Simulation summary

formula	symmetry	case	theory	remark	ionization potential [eV]	measured
NH4SnSO4F(100) slab	P21/c, monoclinic	terminated by F (out of HSF) over Sn, H, O, NHO2, HS (out of HSF) and H, from the bulk band edges	HSE06	-	6.69	-
Sn2Cd2SbP3(20-1) slab	C2, monoclinic	terminated by half a plane of P over Cd, from the bulk band edges	r2SCAN+rVV10	-	5.04	-
NaNpO5C(010) slab	Pmn21, orthorhombic	terminated by NaO2 over O, from the bulk band edges	r2SCAN	-	4.11	-
Ca3Si2P4(10-1) slab	P21/c, monoclinic	terminated by Si over SiP, from the bulk band edges	r2SCAN	-	4.25	-
MnIn2SnO6 (manganese indium tin oxide)	R3, rhombohedral	(11-20) surface, terminated by O over O, O and MnIn2Sn, from the bulk band edges	r2SCAN+U	-	6.23	-
K4(H6TeO6)(P4O12)·2H2O(11-2) slab	C2/c, monoclinic	terminated by H (out of H2O3) over O (out of K2HO2), O, H, K2HO (out of K2HO2), KO2P, HO3 (out of H2O3) and P, from the bulk band edges	HSE06	-	7.79	-
GaN (gallium nitride)	-	(21-30) surface, terminated by GaN over GaN, from the bulk band edges	r2SCAN	-	6.02	GaN (P63mc): ionisation energy = 7.5 eV (p-type; sum of electron affinity and band gap)
C12H10Eu2O16(010) slab	P-1, triclinic	terminated by O over O and EuH, from the bulk band edges	r2SCAN+rVV10	-	6.88	-
intermetallic K2CdPb(110) slab	Cmcm, orthorhombic	terminated by K over Pb, from the bulk band edges	r2SCAN	-	2.17	-
dolomite-type SrSnB2O6(10-14) slab	R-3, rhombohedral	terminated by O over O and B, from the bulk band edges	r2SCAN	-	7.02	-
Co4B6O13	I-43m	(110) surface, ending in half a plane of B over 2 O, from the bulk band edges	r2SCAN+U	-	7.26	-
LaRhO3 (lanthanum rhodium oxide)	Pnma, orthorhombic	(010) surface, terminated by half a plane of Rh over O, from the bulk band edges	HSE06	-	6.64	-
SnZnCu2Se3S(1-10) slab	P1, triclinic	terminated by CuSnSeS over CuSe, from the bulk band edges	HSE06	-	5.46	-
beta-SrCN2	R-3m	(01-12) surface, ending in N over SrC, from the bulk band edges	r2SCAN	-	4.65	-
Ba2NbWO6 (barium niobium tungsten oxide)	Fm-3m, cubic	(110) surface, terminated by half a plane of O over Ba2NbWO2, from the bulk band edges	r2SCAN+U	-	4.06	-
Ba2CaUO6 (barium calcium uranium oxide)	P21/c, monoclinic	(10-1) surface, terminated by O over O, from the bulk band edges	r2SCAN	-	5.79	-
LaPO4(10-10) slab	P6222, hexagonal	terminated by 2 O over 2 O and La2P2, from the bulk band edges	r2SCAN	-	7.58	-
Mg3CdTe4 (magnesium cadmium telluride)	P-43m, cubic	(100) surface, terminated by Mg (out of MgCd) over 2 Te, from the bulk band edges	HSE06	-	7.29	-
Al2Ag2Te3Se(110) slab	C2, monoclinic	terminated by Se over Al, from the bulk band edges	HSE06	-	5.84	-
Ta6Ba3Si4O26(0001) slab	P-62m, hexagonal	terminated by 6 O over 3 Ta, from the bulk band edges	HSE06	-	9.10	-
LuNb6Cl18 (lutetium niobium chloride)	R-3, rhombohedral	(10-11) surface, terminated by Cl over 2 Cl, from the bulk band edges	r2SCAN+rVV10	-	5.64	-
Dy2CuS2O14Te2(001) slab	P-1, triclinic	terminated by Dy over O, from the bulk band edges	r2SCAN	4f levels left out	6.63	-
krauskopfite (BaSi2O4(OH)2·2H2O)	-	(100) surface, terminated by H over half a plane of O2H2 and OH, from the bulk band edges	r2SCAN	-	6.90	-
AsS2(11-1) slab	P21, monoclinic	terminated by S over AsS and 2 S, from the bulk band edges	HSE06	-	6.06	-